First-principles data

r2SCAN gives Zn12Ti23SiO60 (Cm, #8) (spin polarization neglected) a volume of 13.1 Å³/atom. r2SCAN predicts that ZrSe2 (Fd-3m, #227) has a density of 5.17 g/cm³, an energy above competing phases of 9 meV/atom and a cohesive energy of 5.15 eV/atom. When ZrSe2 (P-3m1) is measured, the cohesive energy is 5.09 eV per atom (heats of formation). When ZrSe2 (hexagonal, P-3m1) is measured, the density is 5.48 g/cm³. r2SCAN predicts that Mg32CrPt16Sn15 (Fmm2, #42) has a calculated band gap of 0.00 eV. r²SCAN+rVV10 gives TbBiSe3 (Pnma) a bulk modulus of 45 GPa. r2SCAN predicts that Y6UO12 (R-3) has an electronic permittivity by r2SCAN of 4.15. HSE06 gives a neutral Se vacancy in wurtzite MgSe (P63mc) a change of the net moment by a vacancy of 0.00 μB. RPA on RPBE's orbitals, for r²SCAN+rVV10's lowest face gives 3R-AgGaO2 a surface energy by the RPA of 0.86 J/m². HSE06 predicts that Cd2GeTe4 (I-4, #82) has a calculated least direct gap of 1.29 eV. G0W0@r²SCAN predicts that Mg2ZrO4 (C2/m, #12) (start: r²SCAN) has a least direct gap by G0W0 from r2SCAN of 6.60 eV and an excess of the least direct gap over the band gap by G0W0 from r2SCAN of 0.00 eV. r2SCAN gives a W2Mn3Si(21-30) slab (P6_3/mmc, #194) a surface energy of 2.64 J/m2. r²SCAN+rVV10 predicts that Ca15Bi32GeO64 (C2/m, #12) has a calculated band gap of 1.17 eV. RPBE predicts that an Ir11Zn6B5(010) slab (Pmm2, #25) has an adsorption energy of H by RPBE of -0.66 eV, an adsorption energy of O by RPBE of 0.76 eV and an adsorption energy of H less that of O by RPBE of -1.43 eV. PBEsol gives Y4Se3S2 (C2/m, #12) a formation energy of -2.00 eV/atom. r2SCAN gives the (213) surface of Pd3Cu (I4/mmm) a work function of 4.95 eV. r2SCAN gives YMgFe4 (F-43m, #216) an energy of the cheapest swap of two unlike atoms of 0.35 eV. r2SCAN predicts that a LaMg6Ag4(10-10) slab (P-6m2, #187) has a surface energy of 0.90 J/m2. r2SCAN gives SbB3O6 (C2, #5) a calculated least direct gap of 4.95 eV. r2SCAN gives Hf6Pb2Si (P-62m, #189) a shear modulus of 65 GPa and a Young's modulus of 164 GPa. r2SCAN gives Y5Ge3 (P63/mcm) a volume of 25.2 Å³/atom. HSE06 predicts that stannite-type Cu2FeSnSe4 has a calculated least direct gap of 1.03 eV. In experiments on Cu2FeSnSe4 (stannite, I-42m), the optical gap is 1.05 eV (approximate, film grown at 350 C, UV-visible spectrophotometry). the study of doping limits (r²SCAN+rVV10, against HSE06's band edges) gives Ge5Te4S (Imm2, #44) a n-type doping limit below the conduction-band bottom of 1.025 eV. r2SCAN gives a HfAu3(100) slab (Pmmn, #59) a work function of 4.80 eV. the study of a defect (r²SCAN, against HSE06's band edges) predicts that a Hf-on-Mg substitution in beta-MgMoO4 has a defect's formation energy in mid-gap, under the growth that favours it of 0.13 eV. r2SCAN predicts that AgGeSiP3 (Cm, #8) has a shear modulus of 42 GPa and a Young's modulus of 107 GPa.